DFT results

According to r2SCAN+U, ZnNi9O10 [P-1] (at 300 K) has a lattice thermal conductivity of 21 W/m-K, a phonon thermal conductivity of the isotopically pure crystal of 22 W/m-K, a lattice thermal conductivity κ_L for 100 nm grains of 11 W/m-K, a thermal diffusivity of the lattice of 5.8 mm²/s, a volumetric specific heat at constant volume of 3.66 MJ/(m³ K) and an anharmonic phonon linewidth as a percentage of phonon frequency (weighted by heat capacity) of 1.7.
At the r2SCAN level, diaspore (AlO(OH)) [Pnma] shows an Al root mean square displacement (1D RMSD) at 0 K of 0.042 Å, an O root mean square displacement (1D RMSD) at 0 K of 0.049 Å and a H root mean square displacement (1D RMSD) at 0 K of 0.117 Å.
At the r2SCAN level, GaAlSb2 [P-4m2] shows a fixed-lattice dE_VBM/dT at 300 K of 0.15 meV/K, a zero-point renormalization of the valence band maximum at fixed lattice parameters of 18 meV and a VBM renormalization at 300 K without thermal expansion of 51 meV.
At the r2SCAN+U level, FeOF [P42/m] (at 300 K) shows a 50% thermal conductivity accumulation frequency at 100 nm grain size of 123 cm-1 and a 90% thermal conductivity accumulation frequency at 100 nm grain size of 256 cm-1.